DFT results

| compound | symmetry | case | theory | remark | result |
|---|---|---|---|---|---|
| tin(II) oxide (SnO) | Pca2₁, orthorhombic | free holes | HSE06 with spin–orbit coupling | - | Seebeck coefficient (1e+18 cm⁻³ doping, 600 K) 620 μV K⁻¹; Seebeck coefficient (1e+19 cm⁻³ doping, 600 K) 422 μV K⁻¹; Seebeck coefficient (1e+20 cm⁻³ doping, 600 K) 230 μV K⁻¹; Seebeck coefficient (1e+21 cm⁻³ doping, 600 K) 74 μV K⁻¹ |
| BaMgS₂ | Pmmn, orthorhombic | n-type carriers | HSE06 with spin–orbit coupling | - | Seebeck coefficient (1e+18 cm⁻³ doping, 600 K) -496 μV K⁻¹; Seebeck coefficient (1e+19 cm⁻³ doping, 600 K) -300 μV K⁻¹; Seebeck coefficient (1e+20 cm⁻³ doping, 600 K) -125 μV K⁻¹ |
| Cu4Mo5O17 | P-1 | holes | HSE06 with spin–orbit coupling | The holes are so heavy that they may hop rather than move in bands, which the calculation assumes | Seebeck coefficient (1e+18 cm⁻³ doping, 600 K) 737 μV K⁻¹; Seebeck coefficient (1e+19 cm⁻³ doping, 600 K) 538 μV K⁻¹; Seebeck coefficient (1e+20 cm⁻³ doping, 600 K) 340 μV K⁻¹; Seebeck coefficient (1e+21 cm⁻³ doping, 600 K) 145 μV K⁻¹ |
| ScGaF₆ | Fm3̄m, cubic | free holes | r2SCAN with spin–orbit coupling | - | Seebeck coefficient (1e+18 cm⁻³ doping, 600 K) 869 μV K⁻¹; Seebeck coefficient (1e+19 cm⁻³ doping, 600 K) 671 μV K⁻¹; Seebeck coefficient (1e+20 cm⁻³ doping, 600 K) 473 μV K⁻¹; Seebeck coefficient (1e+21 cm⁻³ doping, 600 K) 274 μV K⁻¹ |
| perovskite KMgF3 | Pm-3m | holes | HSE06 with spin–orbit coupling | - | Seebeck coefficient (1e+18 cm⁻³ doping, 600 K) 867 μV K⁻¹; Seebeck coefficient (1e+19 cm⁻³ doping, 600 K) 669 μV K⁻¹; Seebeck coefficient (1e+20 cm⁻³ doping, 600 K) 471 μV K⁻¹; Seebeck coefficient (1e+21 cm⁻³ doping, 600 K) 273 μV K⁻¹ |
| BaGa₂Sb₂O₇ | R32, rhombohedral | free holes | r2SCAN with spin–orbit coupling | - | Seebeck coefficient (1e+18 cm⁻³ doping, 600 K) 760 μV K⁻¹; Seebeck coefficient (1e+19 cm⁻³ doping, 600 K) 562 μV K⁻¹; Seebeck coefficient (1e+20 cm⁻³ doping, 600 K) 368 μV K⁻¹; Seebeck coefficient (1e+21 cm⁻³ doping, 600 K) 193 μV K⁻¹ |
| Y₂Cu₂O₂TeSe | P4mm, tetragonal | free holes | r2SCAN with spin–orbit coupling | - | Seebeck coefficient (1e+18 cm⁻³ doping, 600 K) 658 μV K⁻¹; Seebeck coefficient (1e+19 cm⁻³ doping, 600 K) 462 μV K⁻¹; Seebeck coefficient (1e+20 cm⁻³ doping, 600 K) 281 μV K⁻¹; Seebeck coefficient (1e+21 cm⁻³ doping, 600 K) 134 μV K⁻¹ |
| K₃BAs₂ | C2/c, monoclinic | free holes | r2SCAN with spin–orbit coupling | - | Seebeck coefficient (1e+18 cm⁻³ doping, 600 K) 641 μV K⁻¹; Seebeck coefficient (1e+19 cm⁻³ doping, 600 K) 443 μV K⁻¹; Seebeck coefficient (1e+20 cm⁻³ doping, 600 K) 255 μV K⁻¹; Seebeck coefficient (1e+21 cm⁻³ doping, 600 K) 112 μV K⁻¹ |